DFT results

1. Ag$_{7}$NiO$_{2}$ (R-3m): r²SCAN E$_{f}$ -0.31 eV/atom
2. Al$_{6}$Mn$_{6}$Tm (Imm2): r²SCAN E$_{f}$ -0.31 eV/atom
3. CsCuPRb (Amm2): GGA-PBE E$_{f}$ -0.28 eV/atom
4. ClLi$_{3}$S$_{4}$Sc$_{2}$ (R-3m): r²SCAN E$_{f}$ -2.03 eV/atom